Al3Os2 (I4/mmm), antisite mixing between the sublattices, Bragg–Williams order parameter 0.75, with 1 for perfect order and 0 for complete disorder, initialized ferromagnetically
functional: LDA on PBEsol geometries
maximum magnitude of the on-site magnetic moment: 0.84 μB